Computed values

a near-interfacial As-centered dangling bond in Al2O3-on-In0.5Ga0.5As(110) (back-bond atoms: 2 Ga, 1 In) (1.1 Å into the In0.5Ga0.5As from interface 2, the lower (110) face of In0.5Ga0.5As against Al2O3, total charge -1, reaction: As-H + H in a bond of the channel → bare As + H2) was studied in HSE06 + transition-state theory with a kT/h prefactor (remark: one path at one site in one model; the bonds that change differ from those named; the reactants have a lower arrangement; not checked against measurements), where its log10 of the ZPE-corrected forward rate constant in s⁻¹ at 125 °C equals 6.9 and its log10 of the ZPE-corrected forward rate constant in s⁻¹ at 400 °C equals 9.6.
Within HISS + transition-state theory with a kT/h prefactor, a Si dangling bond (backed by three Si) near the interface of HfSiO4 on Si(001) (0.5 Å into the Si from interface 2, the lower (001) face of Si against HfSiO4, total charge 0, reaction: Si-H → H in one of that atom's back bonds) (remark: one path at one site in one model; the same calculation in HSE06 missed its lab check) is found to have a log10 of the ZPE-corrected forward rate constant in s⁻¹ at 125 °C of -9.6, a log10 of the ZPE-corrected forward rate constant in s⁻¹ at 400 °C of -0.2, a log10(k_rev/s⁻¹) with zero-point energy correction at 125 °C of 10.5 and a log10(k_rev/s⁻¹) with zero-point energy correction at 400 °C of 11.7.
a regular Hf–O bond near the a-HfO2/a-SiO2 interface (model 2) (0.9 Å into the amorphous HfO2 from interface 1, total charge 0, reaction: among the atoms of Hf-O + H2, a step that breaks Hf-O and H-H and forms Hf-O, Hf-H, Hf-O and O-H) was studied in HISS + transition-state theory with a kT/h prefactor (remark: one path at one site in one model; a more direct path may be much lower; may include a change elsewhere in the stack; not checked against measurements), where its log10 of the ZPE-corrected forward rate constant in s⁻¹ at 125 °C equals 5.8 and its log10 of the ZPE-corrected forward rate constant in s⁻¹ at 400 °C equals 8.9.
Within HISS + transition-state theory with a kT/h prefactor, a regular Al-O bond near the interface of Al2SiO5-covered GaN(0001) (1.4 Å into the amorphous Al2SiO5 from interface 1, the Ga face, (0001), of GaN against Al2SiO5, total charge 0, reaction: among the atoms of Al-O + HF, a step that breaks O-H, O-Al, O-Al, Al-F, Al-O and Al-F and forms O-H, Al-O, Al-F and Al-O) (remark: one path at one site in one model; a more direct path may be much lower; an end point may not be fully relaxed; more than one step, with one saddle converged; not checked against measurements) is found to have a log10 of the ZPE-corrected forward rate constant in s⁻¹ at 125 °C of -0.9 and a log10 of the ZPE-corrected forward rate constant in s⁻¹ at 400 °C of 5.0.
Within HISS + transition-state theory with a kT/h prefactor, a near-interface O vacancy in polar-face SiO2/4H-SiC interface model 3 (1.9 Å into the amorphous SiO2 from interface 1, the Si face, (0001), of 4H-SiC against SiO2, total charge 0, reaction: Si-Si + H2 → Si-H + H-Si) (remark: one path at one site in one model; the reactants have a lower arrangement; not checked against measurements) is found to have a log10 of the ZPE-corrected forward rate constant in s⁻¹ at 125 °C of -11.9 and a log10 of the ZPE-corrected forward rate constant in s⁻¹ at 400 °C of -1.5.
Within HISS + transition-state theory with a kT/h prefactor, a Ge dangling bond with three Ge back-bonds in the near-interface region of Ge(001) covered by HfO2 (0.7 Å into the Ge from interface 2, the lower (001) face of Ge against HfO2, total charge 0, reaction: Ge-H → bare Ge + H on a nearby anion) (remark: one path at one site in one model; not checked against measurements) is found to have a log10 of the ZPE-corrected forward rate constant in s⁻¹ at 125 °C of 1.6, a log10 of the ZPE-corrected forward rate constant in s⁻¹ at 400 °C of 6.5, a log10(k_rev/s⁻¹) with zero-point energy correction at 125 °C of -6.3 and a log10(k_rev/s⁻¹) with zero-point energy correction at 400 °C of 1.8.
a regular O atom near the interface of amorphous SiO2 on rutile SnO2(101) (3.7 Å into the amorphous SiO2 from interface 1, total charge +1, reaction: O-H → H on another O, sought towards the channel's middle) was studied in r²SCAN + transition-state theory with a kT/h prefactor (remark: one path at one site in one model; a higher saddle may be missing; the reactants have a lower arrangement; not checked against measurements), where its log10 of the ZPE-corrected forward rate constant in s⁻¹ at 125 °C equals 6.1 and its log10 of the ZPE-corrected forward rate constant in s⁻¹ at 400 °C equals 9.1.
an O(Hf)2 dangling-bond defect near the a-HfO2/ML-WS2 interface (1.2 Å into the amorphous HfO2 from interface 1, total charge 0, reaction: O-H + H′2 → O-H′ + HH′) was studied in RPBE + transition-state theory with a kT/h prefactor (remark: one path at one site in one model; not checked against measurements), where its log10 of the ZPE-corrected forward rate constant in s⁻¹ at 125 °C equals -3.0, its log10 of the ZPE-corrected forward rate constant in s⁻¹ at 400 °C equals 3.8, its log10(k_rev/s⁻¹) with zero-point energy correction at 125 °C equals -3.0 and its log10(k_rev/s⁻¹) with zero-point energy correction at 400 °C equals 3.8.
an N dangling bond (backed by two Si) near the interface of nitrided SiO2 on Si0.75Ge0.25(110) strained to Si (0.3 Å into the amorphous SiO2 from interface 2, total charge 0, reaction: N-H + H′2 → N-H′ + HH′) was studied in HISS + transition-state theory with a kT/h prefactor (remark: one path at one site in one model; the same calculation in HSE06 missed its lab check), where its log10 of the ZPE-corrected forward rate constant in s⁻¹ at 125 °C equals -28.7, its log10 of the ZPE-corrected forward rate constant in s⁻¹ at 400 °C equals -11.5, its log10(k_rev/s⁻¹) with zero-point energy correction at 125 °C equals -28.7 and its log10(k_rev/s⁻¹) with zero-point energy correction at 400 °C equals -11.5.
Within LC-ωPBE + transition-state theory with a kT/h prefactor, an O vacancy near the interface of SiO2 on the polar faces of Al0.25Ga0.75N (1.1 Å into the amorphous SiO2 from interface 2, the N face, (000-1), of Al0.25Ga0.75N against SiO2, total charge 0, reaction: Si-Si + a free H atom → Si• + H-Si, or a bridge of H) (remark: one path at one site in one model; not checked against measurements) is found to have a log10 of the ZPE-corrected forward rate constant in s⁻¹ at 125 °C of -0.3, a log10 of the ZPE-corrected forward rate constant in s⁻¹ at 400 °C of 5.3, a log10(k_rev/s⁻¹) with zero-point energy correction at 125 °C of -11.0 and a log10(k_rev/s⁻¹) with zero-point energy correction at 400 °C of -1.0.
a near-interface Si dangling bond with Si-Ge, Si-O and Si-Si back bonds in the stack of SiO2 on Si0.5Ge0.5(001) biaxially strained to match Si (0.7 Å into the Si0.5Ge0.5 from interface 2, total charge -1, reaction: Si-H → H in one of that atom's back bonds) was studied in HSE06 + transition-state theory with a kT/h prefactor (remark: one path at one site in one model; a carrier stays in the bands, so the reacting atoms have another charge; this method missed its lab check), where its log10 of the ZPE-corrected forward rate constant in s⁻¹ at 125 °C equals -10.7 and its log10 of the ZPE-corrected forward rate constant in s⁻¹ at 400 °C equals -0.8.
Within r²SCAN + transition-state theory with a kT/h prefactor, a regular bond between Ga and O near the interface of amorphous SiO2 on β-phase Ga2O3(-201) (0.0 Å into the β-Ga2O3 from interface 1, total charge 0, reaction: Ga-O + HF → Ga-F + H-O) (remark: one path at one site in one model; a route with other bond changes is lower; may include a change elsewhere in the stack; not checked against measurements) is found to have a log10 of the ZPE-corrected forward rate constant in s⁻¹ at 125 °C of -0.1, a log10 of the ZPE-corrected forward rate constant in s⁻¹ at 400 °C of 5.4, a log10(k_rev/s⁻¹) with zero-point energy correction at 125 °C of 1.4 and a log10(k_rev/s⁻¹) with zero-point energy correction at 400 °C of 6.4.
oxygen vacancy near the interface of silicon (001) with HfO2 (2.7 Å into the amorphous HfO2 from interface 1, the upper (001) face of Si against HfO2, total charge +2, reaction: H in the O vacancy + H on a nearby anion → the vacancy + H2) was studied in HISS + transition-state theory with a kT/h prefactor (remark: one path at one site in one model; not checked against measurements), where its log10 of the ZPE-corrected forward rate constant in s⁻¹ at 125 °C equals 0.2 and its log10 of the ZPE-corrected forward rate constant in s⁻¹ at 400 °C equals 5.7.
an As dangling bond (backed by two Ga) near the interface of Al2O3 on As-terminated GaAs(001) (0.7 Å into the GaAs from interface 1, the upper As-terminated (001) face of GaAs against Al2O3, total charge 0, reaction: As-H → bare As + H on a nearby anion) was studied in RPBE + transition-state theory with a kT/h prefactor (remark: one path at one site in one model; not checked against measurements), where its log10 of the ZPE-corrected forward rate constant in s⁻¹ at 125 °C equals -5.3 and its log10 of the ZPE-corrected forward rate constant in s⁻¹ at 400 °C equals 2.4.
Within HISS + transition-state theory with a kT/h prefactor, an O vacancy in the interfacial region between an amorphous Al2O3 film and the SnO(001) substrate (6.0 Å into the amorphous Al2O3 from interface 1, total charge +1, reaction: H in the O vacancy → the vacancy + H on a nearby anion) (remark: one path at one site in one model; not checked against measurements) is found to have a log10 of the ZPE-corrected forward rate constant in s⁻¹ at 125 °C of -22.8, a log10 of the ZPE-corrected forward rate constant in s⁻¹ at 400 °C of -8.0, a log10(k_rev/s⁻¹) with zero-point energy correction at 125 °C of 10.3 and a log10(k_rev/s⁻¹) with zero-point energy correction at 400 °C of 11.6.